Computed values

At the LAK on r²SCAN geometries level, an O vacancy (charge +1; the missing O was bonded to 1 In, 1 Ga and 2 Zn; nearest metals Ga at 1.9 Å, Zn at 2.0 Å, In at 2.5 Å, Zn at 2.6 Å and Zn at 3.3 Å) in a-InGaZnO₄ (remark: not checked against measurements; a learned potential made the glass; it may ionize in a larger cell; this form is never the stable one in HSE06) shows an rms width of the whole ESR spectrum from In, Ga and H hyperfine coupling of 55.5 mT, a standard deviation of the full EPR spectrum due to In, Ga and H hyperfine splittings excluding the largest-contributing nucleus of 29.4 mT and a spin PR (fraction of the ~170-atom supercell) of 0.065.